Computed values

When the scandium ruthenium hydride ScRuH3 [Cmc21] is calculated with r²SCAN, the energy separation ΔE to the next valence band is 0.45 eV. When the niobium cobalt gallium antimonide Nb2Co2GaSb [I-42d] is calculated with r²SCAN, the energy separation ΔE to the next valence band is 0.00 eV. When F4O2Rb2U [C2/m] is calculated with r²SCAN, the energy separation ΔE to the next valence band is 0.81 eV. When C18H15N3O4 [P-1] is calculated with r2SCAN+rVV10, the energy separation ΔE to the next valence band is 0.03 eV. We ran r²SCAN on pyrochlore neodymium stannate and found that its energy separation ΔE to the next valence band is 0.00 eV. When C10H16N2O8Pd [P1] is calculated with r2SCAN+rVV10, the energy separation ΔE to the next valence band is 0.17 eV. When the potassium sodium vanadium oxide K3NaV2O7 [C2/m] is calculated with r²SCAN, the energy separation ΔE to the next valence band is 0.01 eV. We ran r2SCAN+rVV10 on PdH6C4O4 (palladium acetate) [P21/m] and found that its energy separation ΔE to the next valence band is 1.38 eV. We ran r²SCAN on the barium magnesium protactinium oxide Ba3MgPa2O9 [P-3m1] and found that its energy separation ΔE to the next valence band is 0.00 eV. We ran r²SCAN on the lutetium bismuth oxide LuBiO4 [P2/c] and found that its energy separation ΔE to the next valence band is 0.01 eV. When Cd[B(OH)4]2·2H2O [P2/c] is calculated with r2SCAN+rVV10, the energy separation ΔE to the next valence band is 0.00 eV. We ran r2SCAN+rVV10 on the potassium cadmium tin chloride K2CdSnCl6 [R3] and found that its energy separation ΔE to the next valence band is 1.70 eV.